DFT results

a-SiO2 slab with 4.1 surface OH per nm², reaction OH* + EtOH → OEt* + H2O (EtOH = ethanol), 1.45 nm² cell; r²SCAN+rVV10 (remark: this method missed its lab check on barriers; a higher saddle may lie on the way; one patch of a glass that a learned potential made; the saddle covers only part of the step; the slab has a lower form); energy barrier with respect to the adsorbed state 1.31 eV; transition-state energy referenced to the reactants at infinite separation 0.32 eV